Crystal & Case & Functional & Remark & Result \\
\hline
CH$_3$F* → CH$_3$* + F* step on the Al-terminated γ-TiAl(110) slab & - & rev-vdW-DF2 & this method missed its lab check; the program warned about an electronic state & transition-state energy relative to the adsorbed reactant 0.56 eV; E$_{TS}$ relative to the gas-phase reactant 0.28 eV \\
native copper oxide modeled as Cu$_2$O(100) with 5.6 bridging OH nm⁻² & reaction Hf(NMe2)4 → Hf(NMe2)3* + NMe2* (Hf(NMe2)4 = tetrakis(dimethylamido)hafnium) at a full inhibitor layer of acetylacetone (enol) (bound by Hacac + OH* → C5H7O2* + H2O; 2.8 per nm²), at a gas pressure of 10 Pa, in a 1.43 nm² simulation cell & transition-state theory on r2SCAN+rVV10 & not checked against measurements; a higher saddle may lie on the way; an unconfirmed saddle; with estimated vibrations & log10 of the prefactor of the reaction from the adsorbed state in s⁻¹ at 250 °C 9.9; log10(k/s⁻¹) from the adsorbed state at 250 °C -17.7 \\
CH⁺ formation from gas-phase HCO (e⁻ + HCO → CH⁺ + O + 2e⁻) & - & CCSD(T)//ωB97X-D3(BJ) & not checked against measurements & thermodynamic threshold energy at 0 K 18.76 eV \\
single gas-phase pair of neutral Ar and Xe atoms & ΔE = E$_{pair}$ − ΣE_atom, lowest electronic state identified & scalar-relativistic LDA & the same calculation in r2SCAN missed its lab check on noble gases' repulsion below 80 eV & interaction potential at an internuclear distance of 2 Å 7.929 eV; interaction potential at an internuclear distance of 2.2 Å 4.257 eV; interaction potential at an internuclear distance of 2.4 Å 2.198 eV; interaction potential at an internuclear distance of 2.6 Å 1.076 eV; interaction potential at an internuclear distance of 2.8 Å 0.485 eV; interaction potential at an internuclear distance of 3 Å 0.188 eV \\